First-principles data

1. copper interstitial in amorphous TiN, relaxed from the largest voids, site-averaged: r2SCAN (remark: this method missed its lab check; a learned potential made the glass; an estimate, as the glass settled further at some sites; single hops understate the barrier to diffusion) solution energy at the easiest hop's saddle (against bulk Cu) 2.50 eV